Simulation summary

Cu2WMoO8 (space group P-1, No. 2)
functional: HSE
calculated least direct gap: 3.48 eV

Nb5S4 (space group I4/m), (130) surface
functional: r²SCAN
surface energy: 1.10 J/m2

W2MoS6 (space group Cmcm, No. 63), Vac_{S}^0, S-rich chemical potentials
functional: r²SCAN+D4
formation energy: 3.19 eV

Cd14GeTe16 (space group I-42m), (112) surface
functional: r²SCAN+rVV10
remark: may be polar
surface energy: 0.44 J/m2

KBiSi2O4 (space group P-3m1, No. 164)
functional: r²SCAN
shear modulus: 15 GPa
Young's modulus: 40 GPa

NaMgAlH6 (space group P-31c, No. 163)
functional: derived from HSE06, and from the study of self-trapping (r²SCAN, with the carrier's self-interaction removed), with any spin-orbit correction
calculated band gap, with any spin-orbit shift, less the depth of the self-trapped hole's level: 2.70 eV

CdInCl3 (space group Pnma, No. 62), Na_{Cd}
functional: the study of a defect (r²SCAN+rVV10, against HSE06's band edges, with one trapped carrier's self-interaction removed)
defect's formation energy in mid-gap, under the growth that favours it: 0.02 eV

Th2ScC2As (space group P6_3/mmc, No. 194)
functional: r²SCAN
net magnetic moment: 0.00 μB/atom

Al3SbTe3 (space group Cm, No. 8), (110) facet
functional: r²SCAN+rVV10
surface energy: 0.49 J/m2

Mg2CdTeSe2 (space group Imm2, No. 44)
functional: r²SCAN
bulk modulus: 45 GPa

VCr4Ga2Ge2C3 (space group R3m, No. 160)
functional: LDA
formation energy: -0.23 eV/atom

Ti2W5N8 (space group Cmmm, No. 65)
functional: LDA
net magnetic moment: 0.00 μB/atom

CaSiS3 (space group C2/c, No. 15)
functional: r²SCAN+rVV10
formation energy: -1.41 eV/atom

SrNiBN (space group P4/nmm)
functional: r²SCAN
formation energy: -0.83 eV/atom

La2Ni2In (space group Cmmm, No. 65)
functional: GGA-PBEsol
bulk modulus: 71 GPa

Sr3CaBi12 (space group Im-3m, No. 229)
functional: r²SCAN+rVV10
density: 9.32 g/cm³
energy above competing phases: 40 meV/atom
cohesive energy: 2.90 eV/atom
states at Fermi level: 0.45 per eV per atom

YGaF6 (space group R-3)
functional: r²SCAN
volume: 15.0 Å³/atom

Sc2AsP (space group R-3m)
functional: r²SCAN
shear modulus: 65 GPa
Young's modulus: 159 GPa

ErPt2 Laves phase, (210) facet
functional: r²SCAN
surface energy: 1.65 J/m2

GeV2O6 (space group C2/m)
functional: r²SCAN+U
calculated least direct gap: 1.37 eV

ZnWN2 (space group P63/mmc)
functional: derived from HSE06, and from the study of doping limits (r²SCAN, against HSE06's band edges)
span between the two doping limits: 0.78 eV

Al2Te2O9 (space group R-3c, No. 167)
functional: r²SCAN
volume: 9.8 Å³/atom

BaGeAs2 (space group I-42d, No. 122)
functional: r²SCAN
net magnetic moment: 0.00 μB/atom

LiMg2InTe4 (space group I-42m, No. 121), start: r²SCAN
functional: GW (G0W0 from r²SCAN)
calculated band gap: 3.27 eV